ωB97M-V/SMD//B3LYP-D4 gives the second transition state in the aqueous cleavage of the Si-N bond of Si(CH2SiH3)(OH)2-NHSiH3 (a cluster model of SiCN) by HF with H3PO4 (3 further explicit waters, etchant at 1 mol/L, its parts already together, associative path; at this point: Si-N breaks) a WBI of the Si–N bond to the leaving group of 0.08, a partial charge on the central Si from IAO population analysis of 1.88 e and an IAO charge on the leaving N of -1.01 e.